HSE06 on r²SCAN+rVV10 geometries gives co-substituted antipolar Pbca-HfO2 with Gd at a cation fraction of 12.5% and F at an anion fraction of 6.25% (zero stress, one Hf28Gd4O60F4 special quasirandom structure (SQS)) (remark: not checked against measurements; 4f levels left out) a calculated band gap (counting any defect levels) of 6.0 eV.
HSE06 on r²SCAN+rVV10 geometries gives polar Pca2₁ Hf0.5Zr0.5O2 containing Ca on 6.25% of cation sites together with compensating O-site vacancies on 3.12% of O sites ((001) epitaxial film, +2% biaxial strain, alloy modeled by one Hf15Zr15Ca2O62 SQS, polarization reversal of 32 formula units along the lowest path found without constraints) a calculated band gap (at the transition state) of 5.1 eV.
HSE06 on r²SCAN+rVV10 geometries gives a WS2 monolayer on a polar α-In2Se3 monolayer (√7×√7 on 2×2 cells, rotated by 19°, the polar layer strained to fit, the polar layer's dipole away from WS2, which lies on its sixfold side) (remark: not checked against measurements) a calculated band gap of 0.5 eV.
HSE06 on r²SCAN+rVV10 geometries predicts that rock salt AlN with Mg on 6.25% of the cation sites and W on 2.08% of the cation sites (stress-free, one quasi-random Al44Mg3WN48 cell) (remark: this method missed its lab check) has a calculated band gap (counting any defect levels) of 2.3 eV.
HSE06 on r²SCAN+rVV10 geometries predicts that Ca-substituted wurtzite ZnS (33.3% cation-site substitution) (zero stress, one Zn32Ca16S48 special quasirandom structure (SQS)) (remark: this method missed its lab check) has a calculated band gap (counting any defect levels) of 3.4 eV.
PBEsol predicts that layered hexagonal (held flat) GaN with Li on 8.33% of the cation sites and Si on 16.7% of the cation sites (stress-free, one quasi-random Ga36Si8Li4N48 cell) (remark: the same calculation in HSE06 missed its lab check) has a calculated band gap (counting any defect levels) of 1.0 eV.
HSE06 gives tetragonal (P42/nmc) Hf0.5Zr0.5O2 with Ga on 9.38% of the cation sites and P on 9.38% of the cation sites (stress-free, one quasi-random Hf13Zr13Ga3P3O64 cell) (remark: not checked against measurements; the tetragonal cell is distorted, and is tetragonal only on average) a calculated band gap (counting any defect levels) of 5.5 eV.
r2SCAN predicts that rock salt ZnO with Mn on 8.33% of the cation sites (stress-free, one quasi-random Zn44Mn4O48 cell) (remark: the same calculation in HSE06 missed its lab check) has a calculated band gap (counting any defect levels) of 0.2 eV.
HSE06 on r²SCAN+rVV10 geometries predicts that polar Pca2₁ ZrO2 containing La on 6.25% of cation sites together with compensating O-site vacancies on 1.56% of O sites ((001)-oriented film at -2% epitaxial strain, biaxial, one Zr30La2O63 special quasirandom structure, uniform switching through the Pbcm phase, oxygen ions passing through the cation planes) has a calculated band gap (at the transition state) of 4.8 eV.
r²SCAN+rVV10 gives polar o-phase (Pca21) HfO2 containing uncompensated O vacancies at a site concentration of 3.12% (sharing the in-plane lattice of the polar phase's (111) film at +2% biaxial strain, in the orientation where its own energy is lowest, Hf32O62 computational cell) (remark: not checked against measurements) a calculated band gap (counting any defect levels) of 1.5 eV.
optB86b-vdW predicts that R-type (parallel) bilayer GaSe with the stacking sequence AbbA BccB (8 GPa out-of-plane compression, bottom-to-top site notation, anions capitalized) (remark: not checked against measurements) has a calculated band gap of 1.1 eV.
r2SCAN predicts that zinc-blende-type AlN alloyed with In and Y at cation fractions of 8.33% and 8.33%, respectively (zero stress, one Al40In4Y4N48 special quasirandom structure (SQS)) (remark: the same calculation in HSE06 missed its lab check) has a calculated band gap (counting any defect levels) of 3.4 eV.
rev-vdW-DF2 with spin-orbit coupling predicts that a bilayer of GaSe-type Ga2SeTe (Se-Ga-Ga-Te from the bottom) in AbbA CbbC stacking (sites lettered from the bottom, anions in capitals) (remark: not checked against measurements) has a calculated band gap of 0.6 eV.
HSE06 on r²SCAN+rVV10 geometries gives zincblende Al0.67Sc0.33N with 8.33% of the cations replaced by Hf and 8.33% of the anions by C (zero stress, one Al28Sc16Hf4C4N44 special quasirandom structure (SQS)) (remark: this method missed its lab check) a calculated band gap (counting any defect levels) of 2.6 eV.
optB86b-vdW predicts that a bilayer of GaSe-type GaInTe2 (Te-Ga-In-Te from the bottom) on GaSe-type GaInTe2 (Te-In-Ga-Te from the bottom) in AbbA CbbC stacking (anion positions in capital letters, lowest atomic plane first) (remark: not checked against measurements) has a calculated band gap of 0.8 eV.
LDA gives polar orthorhombic HfO2 (space group Pca2_1) with 6.25% of the cations replaced by Ba and 12.5% by Ta (zero stress, one Hf26Ta4Ba2O64 special quasirandom structure (SQS)) (remark: not checked against measurements) a calculated band gap (counting any defect levels) of 2.9 eV.
HSE06 on r²SCAN+rVV10 geometries predicts that wurtzite AlN with Ca on 16.7% of the cation sites and Ti on 16.7% of the cation sites ((0001) film at -2% biaxial strain, one quasi-random Al32Ca8Ti8N48 cell, uniform polarization reversal through the layered hexagonal structure) has a calculated band gap (at the transition state) of 1.7 eV.
HSE06 on r²SCAN+rVV10 geometries gives a rutile cell of 16 TiO2 formula units in which 2 In and 1 W occupy Ti sites (relaxed to zero stress, lowest-energy configuration sampled, SG P1) (remark: not checked against measurements; the rutile cell can't hold a distortion that may lower it) a calculated band gap of 3.4 eV.
HSE06 on r²SCAN+rVV10 geometries predicts that polar orthorhombic Hf0.5Zr0.5O2 (space group Pca2_1) with 3.12% of the cations replaced by Si and 3.12% by Ce (mechanically free, single SQS configuration Hf15Zr15SiCeO64, uniform polarization flip, spacer layers turn polar and polar layers turn into spacers) (remark: another path to the same state is lower) has a calculated band gap (at the transition state) of 4.2 eV.
HSE06 on r²SCAN+rVV10 geometries gives the ZrSSe-on-SnS2 bilayer, AbC AbC stacked, with the ZrSSe layer ordered S-Zr-Se upward (sites labeled bottom to top, uppercase for anions and lowercase for cations, strained to the same lattice parameter) (remark: not checked against measurements) a calculated band gap of 1.2 eV.
HSE06 on r²SCAN+rVV10 geometries gives polar Pca2₁ ZrO2 containing Be on 3.12% of cation sites together with compensating O-site vacancies on 1.56% of O sites ((001)-oriented film at +2% epitaxial strain, biaxial, one Zr31BeO63 special quasirandom structure, uniform switching through the Pbcm phase, oxygen ions passing through the cation planes) a calculated band gap (at the transition state) of 4.3 eV.
HSE06 on r²SCAN+rVV10 geometries predicts that ZrO2:(La,Cl) in the polar Pca2₁ phase, 6.25% cation-site La and 3.12% anion-site Cl (0 GPa, one Zr30La2O62Cl2 quasirandom supercell, spatially uniform +P to −P switching, cross-plane oxygen motion through Pbcm) has a calculated band gap (at the transition state) of 5.2 eV.
HSE06 on r²SCAN+rVV10 geometries predicts that wurtzite GaN co-doped with Sr (12.5% of cation sites) and Zr (12.5% of cation sites) (zero stress, one Ga36Sr6Zr6N48 SQS supercell, best unconstrained minimum-energy path found for switching 48 f.u.) has a calculated band gap (at the transition state) of 2.1 eV.
LDA predicts that Sr5Hf4O13 (Cmc21, no. 36) (remark: this method missed its lab check) has a calculated band gap of 4.2 eV.